Simulation summary

the gas-phase reaction Ru(dmbd)(CO)2 + Si(CH3)(OSiH3)3 → Ru(Si(OSiH3)3)(dmbd)(CH3)(CO)2, second reactant: a molecular model of a methyl; surface modeled: a low-k organosilicate; dmbd: 2,3-dimethylbutadiene | ωB97M-V//ωB97X-D3(BJ) | transmission coefficient κ (Eckart tunneling, highest TS, 100 °C): 1 | transmission coefficient κ (Eckart tunneling, highest TS, 200 °C): 1 | transmission coefficient κ (Eckart tunneling, highest TS, 300 °C): 1 | transmission coefficient κ (Eckart tunneling, highest TS, 400 °C): 1